We ran DFT (r2SCAN) on intermetallic ScMgPd₄In₂ [R3̄m, No. 166] and found that its interband ε2 (3 eV) is 10 and its interband ε2 (5 eV) is 7.5.
We ran DFT (r2SCAN) on Sr2AuSn3 [Fmmm] and found that its interband ε2 (3 eV) is 13 and its interband ε2 (5 eV) is 5.0.
When HfTaN (hafnium tantalum nitride) [C2/m, No. 12] is calculated with DFT (r2SCAN), the interband ε2 (0.5 eV) is 45, the interband ε2 (0.75 eV) is 37, the interband ε2 (1 eV) is 36, the interband ε2 (1.25 eV) is 33, the interband ε2 (1.5 eV) is 28 and the interband ε2 (2 eV) is 19.
When intermetallic YScAg₄ [Cmmm, No. 65] is calculated with DFT (r2SCAN), the interband ε2 (0.5 eV) is 18, the interband ε2 (0.75 eV) is 13, the interband ε2 (1 eV) is 15, the interband ε2 (1.25 eV) is 20, the interband ε2 (1.5 eV) is 18 and the interband ε2 (2 eV) is 20.